compound  space group  case  functional  remark  result  measured
triclinic Fe3Al2Si3  P-1  -  r²SCAN+rVV10  -  theoretical density 5.34 g/cm^3; formation energy with respect to competing phases -22 meV per atom; E_coh 4.90 eV per atom  -
tetragonal KFePdF6  P4mm  -  r²SCAN+U  -  E_f -2.30 eV per atom  -
monoclinic LiAlSiO4  Pc  -  r2SCAN  -  theoretical density 2.60 g/cm^3; formation energy with respect to competing phases 31 meV per atom; E_coh 6.04 eV per atom  LiAlSiO4 (eucryptite): density = 2.67 g/cm³ (specific gravity)
rhombohedral PrMgCu2  R-3m  -  r2SCAN  4f levels left out  computed energy gap 0.00 eV  -
hexagonal LaAuSn  P63mc  without spin polarization  r2SCAN  -  cell volume per atom 26.4 Å3/atom  -
orthorhombic NiCoO(PO4)  Imma  -  r2SCAN  -  computed energy gap 1.11 eV  -
cubic perovskite BaRuO3  -  -  r²SCAN+rVV10  -  current spin polarization along the optimal direction 0.0 %; largest altermagnetic splitting between spin-up and spin-down bands 0.00 eV; mean altermagnetic band splitting 0.000 eV  -
NaGeAsO5  Pbam  -  r2SCAN  -  cell volume per atom 10.5 Å3/atom  -